Simulation summary

Ag8InAl7S16 [I-4] by r2SCAN → energy of formation -0.87 eV/atom
YRu3B2 [P6/mmm] by r2SCAN+rVV10 → energy of formation -0.50 eV/atom
MnFe2Sn3 [Cmmm] by r2SCAN → energy of formation 0.02 eV/atom
SrAl4O7 [C2/c] by r2SCAN → energy of formation -3.33 eV/atom
Ag₈Au₃ [C2/m] by r2SCAN+rVV10 → energy of formation -0.06 eV/atom
ZnIn₂SnSb₄ [I4̄2m] by HSE06 → energy of formation -0.17 eV/atom
Ba₂₄Zr₅ReO₃₆ [P3̄] by r2SCAN → energy of formation -3.01 eV/atom
ordered Hf₀.₅Zr₀.₅ [P4/mmm] by r2SCAN+rVV10 → energy of formation 0.08 eV/atom
K₂TeO₄ (potassium tellurate(VI)) [I4/mmm] by r2SCAN → energy of formation -1.54 eV/atom
NdCrO3 [Pnma] by HSE06 → energy of formation -3.01 eV/atom
Cr₂AlB₂ MAB phase by r2SCAN → energy of formation -0.39 eV/atom
YZnPO [R3̄m] by r2SCAN → energy of formation -2.09 eV/atom
La₂NCl [R3̄m] by r2SCAN → energy of formation -1.85 eV/atom
N-phase sodium metaniobate by r2SCAN+rVV10 → energy of formation -2.80 eV/atom; vs lab value: NaNbO3 (Pbcm): formation enthalpy = -2.7277 eV/atom (298 K)
MgB₂C₂ [Pmmn] by r2SCAN → energy of formation -0.19 eV/atom
MgAl₅O₇N [R3m] by r2SCAN → energy of formation -3.01 eV/atom